Calculated properties

orthorhombic CZGeS, Ga atom occupying a Ge lattice site, sublattice concentration 1/4
functional: AM05
calculated largest gap near EF: 0.714 eV
calculated HOMO-LUMO energy gap ΔEHL: 0.000 eV
expt.: undoped Cu2ZnGeS4 (orthorhombic, Pmn21): band gap 2.0 eV

Cd3ZnS3Se (space group Cm), Ga substituting for Zn, 1 in 4
functional: DFT-r2SCAN
calculated largest gap near EF: 1.127 eV
calculated HOMO-LUMO energy gap ΔEHL: 0.000 eV